Calculated properties

HfZrO4 in Pc, Y on Zr's site next to interstitial H, net spin 1 μB at charge -1 and 0 μB at charge -2, in a metastable form at charge -1 by HSE06 (remark: one charge is never the lowest (negative U); from an extrapolated curve; such barriers missed their lab check, and real ones can be far lower) => classical barrier for electron capture at charge state -1 (configuration-coordinate diagram) 0.04 eV
monoclinic zirconium oxide in P2<sub>1</sub>/c, O-site Cl (ClO), O site with 3 Zr ligands, mean bond length 2.09 Å, net spin moment 0 μB when the charge is +1 and 1 μB when it is 0 by r2SCAN (remark: from an extrapolated curve; such barriers missed their lab check, and real ones can be far lower) => classical barrier for electron capture at charge state +1 (configuration-coordinate diagram) 0.08 eV, non-radiative electron-capture barrier by Marcus theory, starting from charge state +1 0.09 eV
β-gallia in C2/m, Ga-site Ta (TaGa), Ga site with 6 O ligands, mean bond length 2.00 Å, net spin moment 0 μB when the charge is +2 and 1 μB when it is +1 by HSE06 (remark: the host also self-traps holes; such barriers missed their lab check, and real ones can be far lower) => classical hole trapping barrier from configuration-coordinate potential energy curves, defect charge +1 before capture 2.07 eV
alpha-quartz silicon dioxide, F-vacancy pair (FO–VO), overall spin moment 1 μB when the defect charge is 0, 0 μB when it is -1, metastable arrangement when it is 0 by r2SCAN (remark: it has rearranged away from the named sites; one vibration describes it poorly; such barriers missed their lab check, and real ones can be far lower) => classical barrier for electron capture at charge state 0 (configuration-coordinate diagram) 0.01 eV, non-radiative electron-capture barrier by Marcus theory, starting from charge state 0 0.01 eV, non-radiative hole-capture barrier by Marcus theory, starting from charge state -1 0.05 eV
baddeleyite-type hafnium dioxide, C-vacancy pair (CO–VO), at O sites with 4 Hf neighbors (average 2.20 Å) and 3 Hf neighbors (average 2.08 Å), spin moment 1 μB in the +3 charge state and 0 μB in the +2 charge state, with the +3 charge state in a metastable structure by r2SCAN (remark: it has rearranged away from the named sites; one charge is never the lowest (negative U); the host also self-traps holes; such barriers missed their lab check, and real ones can be far lower) => classical hole trapping barrier from configuration-coordinate potential energy curves, defect charge +2 before capture 0.02 eV, non-radiative hole-capture barrier by Marcus theory, starting from charge state +2 0.02 eV
wurtzite aluminium nitride in P6<sub>3</sub>mc, Al-site C (CAl), overall spin moment 0 μB when the defect charge is -1, 1 μB when it is -2, metastable arrangement when it is -1 by r2SCAN (remark: it has rearranged away from the named sites; one charge is never the lowest (negative U); one vibration describes it poorly; such barriers missed their lab check, and real ones can be far lower) => classical barrier for electron capture at charge state -1 (configuration-coordinate diagram) 0.57 eV
corundum (aluminium oxide), Ga-H pair (Ga<sub>Al</sub>–H<sub>i</sub>), overall spin moment 1 μB when the defect charge is -2, 0 μB when it is -3, metastable arrangement when it is -3 by HSE06 (remark: the pair isn't bound at some charges; such barriers missed their lab check, and real ones can be far lower) => classical barrier for electron capture at charge state -2 (configuration-coordinate diagram) 0.32 eV, non-radiative electron-capture barrier by Marcus theory, starting from charge state -2 0.31 eV
hexagonal gallium(III) nitride, Li-Sc pair (LiGa–ScGa), total spin moment of 3 μB in the +1 charge state and 2 μB in the 0 charge state by HSE06 (remark: the same atoms are lower as another defect; the spin is unsure; the carrier changes its orbital on the way; from an extrapolated curve; such barriers missed their lab check, and real ones can be far lower) => classical hole trapping barrier from configuration-coordinate potential energy curves, defect charge 0 before capture 0.12 eV, non-radiative hole-capture barrier by Marcus theory, starting from charge state 0 0.12 eV